First-principles data

According to r2SCAN meta-GGA, V5As2Se2 [C2/m] has a calculated band gap of 0.00 eV.
At the HSE06 hybrid DFT level, Cs₄In₃AlTe₈ [Cc, no. 9] shows a calculated band gap of 2.30 eV.
According to HSE06 hybrid DFT, Li₃Tc₂O₈F [Pnma, no. 62] has a calculated band gap of 4.62 eV.
According to HSE06 hybrid DFT, yttrium orthoaluminate [Pnma, no. 62] has a calculated band gap of 7.44 eV.
According to HSE06 hybrid DFT, CuInW2O8 [C2/c] has a calculated band gap of 2.14 eV.
At the HSE06 hybrid DFT level, Ba₆Sr₄V₆O₂₅ [P3, no. 143] shows a calculated band gap of 3.84 eV.
According to r2SCAN meta-GGA, BaZr2Ir4Al2 [P4/nmm] has a calculated band gap of 0.00 eV.
At the HSE06 hybrid DFT level, Y₂ScIrO₆ [P2₁/c, no. 14] shows a calculated band gap of 3.69 eV.